Computed values

Crystal  System  Theory  Remark  Free-surface segregation energy (substitutional, bulk CoSi reference, solute on the CoSi fracture face, negative = binding) [eV]
Cl substituting for Si at the coincidence interface of B20 CoSi(001) with two sheets of graphene  solute coverage of one atom per 0.77 nm², surface unit cells matched 4:15, relative rotation 15°, 0.8% and -3% strain on graphene  r2SCAN+rVV10  not checked against measurements; an idealized interface, with no sites tried inside the graphene; r2SCAN probably overstates its magnetism; may not be fully relaxed; the host has moments that may be an artifact; the interface was relaxed in a higher electronic state  -5.29